Simulation summary

crystal	space group	case	functional	remark	result
tetragonal Ru2Al3	I4/mmm, tetragonal	ruthenium atoms randomly occupying aluminum lattice sites, 12.0 per 100 lattice sites, or 20% of the Al sites	r2SCAN on PBEsol geometries	run without spin, though such a defect may be magnetic; a cell changed shape, which a film might not allow	DOS at EF 0.57 states/(eV atom)
chlorine-terminated Si(001)-2×1 surface with SB steps in the rebonded configuration	-	reaction Ge2H6(g) + Cl* → GeH3* + GeH3Cl(g) (exchange with a surface group; the two bonds swap partners) at a surface Si atom that is rebonded to a step, 4.73 nm² cell	RPBE//r2SCAN+rVV10	not checked against measurements; other bonds change too; the product isn't quite the equation's	backward barrier from the adsorbed products 0.69 eV
monoclinic B4C	Cm, monoclinic	Co(i)	G0W0@r2SCAN + r2SCAN relaxation energies	a lower state may be missing; less sure for a partly filled d or f shell; the host's gap may be too narrow; not converged with the cell's size; not checked against measurements	(-/0) thermodynamic transition level above the valence band edge 2.53 eV
gaseous GaH3(NMe3)	-	name: trihydrido(trimethylamine)gallium	binary-encounter-Bethe (BEB) theory on Hartree-Fock orbitals with an ωB97M-V threshold	not checked against measurements	total electron ionization (EI) cross-section maximum 14.4 Å²; position of the maximum in the electron ionisation cross-section 75 eV
P diffusion along the Σ5 (310)[001] symmetric tilt grain boundary in fcc Cu	-	-	DFT (r2SCAN)	this method missed its lab check	E_seg relative to the most stable bulk Cu site (negative = bound) -0.77 eV
polar orthorhombic (Pca21) Hf0.25Zr0.75O2 with Ba on 6.25% of the cation sites and compensating vacancies on 3.12% of the O sites	-	stress-free, one quasi-random Zr23Hf7Ba2O62 cell	DFT (PBEsol)	-	mean strain-clamped static permittivity, electronic plus ionic 26.2; ε11^S (static, a = long axis) 23.6; static dielectric constant along b at fixed strain 26.5; clamped static relative permittivity along the polar axis c 28.4
V_O+H complex in a-InZnO with In:Zn = 1:1	-	15 sampled sites that can trap electrons, Fermi level at the conduction band minimum	HISS	a learned potential made the glass; not checked against measurements	proportion of sites with equilibrium charge state +1 100 %
a-In–Ga–Zn–O with cation ratio In:Ga:Zn = 10:1:1	-	Zn atom (neighbours O at 2.05, 2.11, 2.12, 2.17 and 2.23 Å; H at 1.82 Å; nearest metal In at 2.89 Å; 1.82 Å from the defect) at interstitial H (charge -1; as H on metal; nearest metals Zn at 1.8 Å, In at 2.0 Å, In at 2.1 Å, Zn at 3.2 Å and In at 3.3 Å)	LAK on r2SCAN geometries	such values missed their lab check; a learned potential made the glass; usually not the lowest form at this charge	⁶⁷Zn quadrupole coupling constant (C_Q) 9.8 MHz; ηQ 0.34
orthorhombic Si2N2O	Cmc21, orthorhombic	H(i), net spin 0 μB at charge +1 and 1 μB at charge 0	hybrid DFT (HSE06)	one charge is never the lowest (negative U)	(0/+) thermodynamic transition level above the valence band edge 4.40 eV; (0/+) thermodynamic transition level below the conduction band edge 2.20 eV
LaPdP	P63/mmc	r2SCAN structure	LAK + Boltzmann transport with a constant mean free path	the same calculation in r2SCAN missed its lab check; the mean Hall coefficient's sign depends on the scattering that is assumed; so anisotropic that a polycrystal's value can lie far from the mean	ordinary Hall coefficient for B ∥ a and ωcτ ≪ 1 at 295 K (RH < 0 for electrons) -17.2 ×10⁻¹⁰ m³/C; ordinary Hall coefficient R0 in the low-field limit (T = 295 K, H ∥ c, negative for electrons) -3.13 ×10⁻¹⁰ m³/C; low-field ordinary Hall constant at 295 K, averaged over field directions (positive if hole-like) -12.5 ×10⁻¹⁰ m³/C
a-Si3N4 with 4.3 NH2/nm² and 4.3 NH/nm²	-	reaction [C2H3O2]* + Hf(NO3)4 → NO3* + [C2H3O2]Hf(NO3)3 at a full inhibitor layer of acetic acid (bound by AcOH + NH2* → C2H3O2* + NH3; 4.3 per nm²), 1.16 nm² cell	HSE06-D3(BJ)//r2SCAN+rVV10	not checked against measurements; its edge-sharing tetrahedra may be unusually reactive; one patch of a glass that a learned potential made; the slab has a lower form	overall reaction energy, separated reactants to separated products 1.04 eV
single Ru adatom on monolayer MoS2 under 3% of biaxial tension	-	-	rev-vdW-DF2	the same calculation in r2SCAN+rVV10 missed its lab check on barriers	adatom migration barrier for hopping in the most favourable direction 0.843 eV